GaScO3 in R32 / RPBE (remark: doubtful: it includes the strain energy of another functional's geometry) / formation energy from the elements -2.49 eV atom⁻¹
CuAu-I ordered In0.5Ga0.5As in P-4m2 / PBEsol / D_calc 5.475 g/cm³ / average nearest-neighbor distance 2.513 Å / lattice parameter along the a axis 4.149 Å / cell length c 5.892 Å / minimum distance from Ga to any other atom 2.479 Å
Al6As in R-3m / PBE / D_calc 2.222 g/cm³ / average nearest-neighbor distance 2.501 Å / lattice parameter along the a axis 8.277 Å / cell length c 17.90 Å / average of the 6 shortest interatomic distances from the Al site 2.665 Å
ordered KCl0.8I0.2 in P4/mmm / PBE / minimum optical phonon frequency ω_min at the Γ point (imaginary modes negative) -38.80 1/cm
Ge3SSeTe in P3m1 / SevenNet-l3i5 (machine-learned potential) (remark: doubtful: it relaxed to a cell whose proportions differ from the given one's by over 8%) / bulk modulus B 23 GPa
SbScAl2O6 in R3 / PBEsol / orientationally averaged effective hole mass (harmonic average) 1.462 m_e
TaVWN3 in Amm2, uniaxially strained by -1.2% along [001] / LDA / N(E) within ~0.2 eV of E_F 0.403 states/eV per atom
Cr2Si in P-3m1, -2.4% biaxial strain in the (11-20) plane / PBE (remark: doubtful) / lattice parameter along the a axis 4.029 Å / cell length c 4.838 Å / D_calc 6.316 g/cm³ / average nearest-neighbor distance 2.401 Å / minimum first-shell coordination distance d_min of Cr 2.392 Å / longest Cr bond length in the first coordination shell 2.943 Å
Na2WO4 (sodium wolframate) in Cmcm / PBE / orientationally averaged effective hole mass (harmonic average) 4.140 m_e
TiSiC2 in R3m, uniaxially strained by -1.6% along [0001] / PET-OMAD-S (machine-learned potential) (remark: without LO-TO splitting) / highest Γ-point phonon frequency 757 1/cm
VMoO5 (vanadyl molybdate), ultrathin sheet, ε_yy = +2%, other strain components zero, y in-plane and ⊥ shortest lattice vector / r2SCAN (remark: doubtful) / net magnetic moment μ 0.14 μ_B/atom
InAlPAs in Pmm2, uniaxially strained by -1% along [100] / PBEsol / volume per atom 23.9 Å3/atom